Calculated properties

1. CuGa5O8 (F-43m): r2SCAN meta-GGA net moment 0.01 μB/atom
2. Mn-Ru-Al-In compound Mn2Ru4Al3In3 (I4/mmm): HSE06 hybrid DFT net moment 0.71 μB/atom
3. yttrium cobalt phosphide YCo2P2 (I4/mmm), (100) biaxial strain, ε = -2.4%: OFR2 net moment 0.27 μB/atom
4. B2 NiMn: HSEsol net moment 2.50 μB/atom